DFT results

r2SCAN on HSE06 geometries run on 4H-carborundum [P6_3mc, No. 186], fluorine substitutional on carbon complexed with a phosphorus substitutional on carbon (F_C–P_C), 4H polytype, charge +1, spin 1/2, on the quasi-cubic site of C and the quasi-cubic site of C, about C1 symmetry, nucleus: C with 4 Si at 1.88 to 1.89 Å, 4.95 Å from the atom with the most spin (remark: in a test radical the isotropic part was over 25% off the all-electron value) finished: isotropic ¹³C hyperfine coupling constant = 32.1 MHz, dipolar part of the ¹³C hyperfine interaction, (A∥ − A_iso)/2 = 4.15 MHz
r2SCAN on HSE06 geometries run on cubic diamond (carbon), sulfur on a lattice site complexed with sulfur on a lattice site (S_C–S_C), charge +1, spin 1/2, about C2h symmetry, nucleus: C with 3 C at 1.51 to 1.55 Å and 1 S at 1.73 Å, 1.73 Å from the atom with the most spin, mean of 4 alike (remark: in a test radical the isotropic part was over 25% off the all-electron value) finished: isotropic ¹³C hyperfine coupling constant = 111 MHz, dipolar part of the ¹³C hyperfine interaction, (A∥ − A_iso)/2 = 9.88 MHz